{"formula": "monoclinic Zr3Au2Zn4", "sg": "C2/m", "case": "(001) face, 14.0 Å film", "xc": "PBEsol", "surface energy [J/m2]": 1.52}
{"formula": "tetragonal SrAg2SbAs", "sg": "P4/nmm", "case": "(100) face, 9.2 Å film", "xc": "HSE06", "remark": "doubtful: it includes the strain energy of another functional's geometry", "surface energy [J/m2]": 0.61}
{"formula": "Co2Ni3", "sg": "I4/mmm", "case": "(101) surface, 9.7 Å film", "xc": "r2SCAN+rVV10", "remark": "doubtful: it includes the strain energy of another functional's geometry", "surface energy [J/m2]": 2.93}
{"formula": "tetragonal Sr2MnTeO6", "sg": "I4/m", "case": "(100) face, 8.4 Å film", "xc": "r2SCAN", "remark": "not the ground state", "surface energy [J/m2]": 0.83}
{"formula": "orthorhombic CsPSSe2", "sg": "Immm", "case": "(110) face, 22.7 Å film", "xc": "PBEsol", "surface energy [J/m2]": 0.08}
{"formula": "GeTe", "sg": "P4/m", "case": "(100) surface, 11.1 Å film", "xc": "LDA", "remark": "doubtful: it includes the strain energy of another functional's geometry", "surface energy [J/m2]": 0.18}
{"formula": "rhombohedral La2CoAlO6", "sg": "R-3", "case": "(11-20) face, 10.7 Å film", "xc": "BLYP", "remark": "doubtful: it includes the strain energy of another functional's geometry", "surface energy [J/m2]": 1.11}
{"formula": "cubic Rh3Ga", "sg": "Pm-3m", "case": "(111) face, 8.8 Å film", "xc": "PET-OMat-S (machine-learned potential)", "surface energy [J/m2]": 1.51}
{"formula": "rhombohedral CoNiCu3", "sg": "R3m", "case": "(11-20) face, 7.4 Å film", "xc": "HISS", "remark": "doubtful: it includes the strain energy of another functional's geometry", "surface energy [J/m2]": 1.28}
{"formula": "YPt2Ge", "sg": "Pnma", "case": "(001) surface, 8.3 Å film", "xc": "HISS", "remark": "doubtful: it includes the strain energy of another functional's geometry", "surface energy [J/m2]": 1.50}
{"formula": "Mn2B", "sg": "I4/mcm", "case": "(100) surface, 5.0 Å film", "xc": "PET-OMat-S (machine-learned potential)", "surface energy [J/m2]": 3.60}
{"formula": "orthorhombic KCNS", "case": "(010) face, 16.4 Å film", "xc": "PBEsol", "surface energy [J/m2]": 0.18}